When Pt9As8 (Fm-3m) is calculated with r²SCAN+rVV10, the G-modulus is 38 GPa and the modulus of elasticity is 104 GPa.
When Al2Zr2S2F7 (110) (I4/mmm) is calculated with r²SCAN, the workfunction is 5.13 eV.
When Pa2Ni9P (Immm) (compare: mixture) is calculated with PBEsol against the same mixture relaxed again, the formation energy with respect to competing phases (PBEsol) is -8 meV atom⁻¹.
When Co2P (Fm-3m) is calculated with r²SCAN, the bulk modulus B is 244 GPa.
We ran r²SCANh on Y16MnGa15O48 (P-1) and found that its crystallographic density Dx is 6.26 g cm⁻³ and its energy relative to competing phases is 32 meV atom⁻¹.
We ran r²SCAN+rVV10 on the Vac_Te[0] defect in NaAcTe2 (R-3m) (under tellurium-rich conditions) and found that its formation energy is 4.48 eV.
We ran HSEsol on NaMgZnBeScSe5 (Pm) and found that its calculated band gap is 1.88 eV.
When Na4V2O7 (P212121) is calculated with HSE06, the calculated band gap is 5.32 eV.
We ran r²SCAN+rVV10 on Y7N3Te6 (P-31m) and found that its heat of formation is -1.52 eV/atom.
We ran r²SCAN on LaBiO3 (110) (Pnma) (remark: perhaps lowered by a distortion) and found that its specific surface energy is 0.36 J/m^2.
When Sr3AlSb3 (Cmce) is calculated with r²SCAN+rVV10, the bulk modulus B is 39 GPa. When it is measured, the bulk modulus is 34.2 GPa (speed of sound).
We ran r²SCAN on Cd2GeS4 (112) (I-4) and found that its specific surface energy is 0.52 J/m^2.
When Mg5N3 (010) (Cmcm) is calculated with RPBE, the C adsorption energy (RPBE) is 2.87 eV.
When Tb2FeSi2 (C2/m) is calculated with r²SCAN, the G-modulus is 65 GPa and the modulus of elasticity is 158 GPa.
We ran r²SCAN on MgGeS2 (R-3m) and found that its crystallographic density Dx is 3.51 g cm⁻³, its energy relative to competing phases is 172 meV atom⁻¹ and its energy of cohesion is 3.72 eV/atom.
When BaAgPO4 (P21/c) is calculated with HSE06, the calculated band gap is 4.31 eV.
When Ba2RhH2 (I4/mmm) is calculated with r²SCAN+rVV10, the heat of formation is -0.47 eV/atom.
We ran r²SCAN+rVV10 on CaY2Te4 (P21/c) (NSP calculation) and found that its calculated band gap is 1.42 eV.
When HfTiCN (R3m) is calculated with r²SCAN, the crystallographic density Dx is 9.55 g cm⁻³, the energy relative to competing phases is 53 meV atom⁻¹, the energy of cohesion is 7.35 eV/atom and the electronic density of states at the Fermi level N(EF) is 0.30 per eV per atom.
We ran band alignment in G0W0 (on r²SCAN's bands) on Na6Nb5MoOF35 (001) (P1) (remark: from the mean of two unlike faces) and found that its G0W0 ionization potential is 12.66 eV and its electron affinity χ of the lowest-energy surface from G_0W_0 is 4.82 eV.
When Sn4B2O11 (P2/c) is calculated with r²SCAN, the magnetic moment is 0.00 Bohr magnetons per atom.
When the (101) surface of Cu2InGaS4 (I-4) is calculated with r²SCAN+rVV10, the specific surface energy is 0.69 J/m^2.
We ran r²SCAN on In3GaS6 (I41/amd) and found that its cell volume per atom is 22.8 Å3/atom.
We ran HSE06, as a correction to r²SCAN on the (11-1) surface of Cs3LuH6 (P21/c) (remark: about 1.1 eV more on a face of like energy) and found that its EA (HSE06) is 0.36 eV and its HSE06 ionisation potential (IP) for the lowest-energy facet is 4.20 eV.
When LaAc2GaN3 (Cmc21) is calculated with r²SCAN, the heat of formation is -1.23 eV/atom.
When NiIrGe2 (100) (P21/c) (NSP calculation) is calculated with r²SCAN+rVV10, the specific surface energy is 1.83 J/m^2.
We ran r²SCAN on Ni3Ta7O20 (Cmm2) (remark: the magnetic order is undecided) and found that its maximum on-site magnetic moment is 1.62 μ_B, its saturation magnetization is 0.17 T, its magnitude of the spin polarisation of the Fermi-level density of states is 93 % and its lowest energy among non-FM spin configurations, referenced to FM is 0.0 meV per magnetic atom.
When Ni2Te3 (R-3c) is calculated with r²SCAN, the G-modulus is 30 GPa and the modulus of elasticity is 80 GPa.
When HfTa2Co2CuInSnGe (P3m1) is calculated with r²SCAN, the G-modulus is 89 GPa.
We ran HSE06 on CuZnGeO4 (C2221) (remark: the magnetic order is undecided) and found that its magnetic moment is 0.14 Bohr magnetons per atom.
We ran HSE06 on Nd2Mn2O7 (Fd-3m) (remark: 4f levels left out) and found that its calculated minimum direct band gap is 2.29 eV.
When Cd2SiS4 (I-42m) is calculated with r²SCAN+rVV10, the cell volume per atom is 24.2 Å3/atom.